Compound & Space group & Functional & Magnetisation μ0M in PBE [T] \\
\hline
Heusler Ni₂MnGe & - & GGA-PBE & 0.96 \\
RbReF₅ & P4/mmm, tetragonal & GGA-PBE & 0.00 \\
K₂ReBr₂Cl₄ & I4/mmm, tetragonal & GGA-PBE & 0.00 \\
Co6Rh & R-3 & GGA-PBE & 1.60 \\
Mn₃FeSb₄ & Cmce, orthorhombic & GGA-PBE & 0.85 \\
Mn₃Ni₄Cu₂Al₃ & Immm, orthorhombic & GGA-PBE & 0.92 \\
LaMnOsO₆ & P312, trigonal & GGA-PBE & 0.00 \\
CrMoH2Cl4 & P4/m & GGA-PBE & 0.00 \\